Q: What does rev-vdW-DF2 give for the reaction RuO4* → RuO3* + O* on Al-terminated RuAl(100) precovered with 6.5 CH3 per nm² (1.07 nm² cell) (remark: the barrier may be too high, as the path starts above the reactants' lowest state; the saddle has no imaginary mode on a rigid slab; the layer rearranges into a higher form than its reference, and a lower one may exist)?
A: The d(Ru–O) at the transition state for the bond being cleaved is 2.89 Å, the transition-state net Bader charge of the adsorbate is -5.29 e and the ZPVE correction to the forward barrier height is -0.03 eV.

Task: estimate the rev-vdW-DF2 result for the reaction Ru(acac)* + H* → Ru* + Hacac* on Ru(10-15) (Hacac: acetylacetone (enol), acac: acetylacetonate) (remark: the saddle is only one stage's, and another may be higher; DFT didn't follow the whole path).
Answer: d(Ru–O) at the transition state for the bond being cleaved 2.23 Å, O-H bond length in the transition state (forming bond) 1.36 Å, ν_imag of the transition state (magnitude, slab frozen) 1309 cm-1, transition-state net Bader charge of the adsorbate -0.59 e and ZPVE correction to the forward barrier height -0.08 eV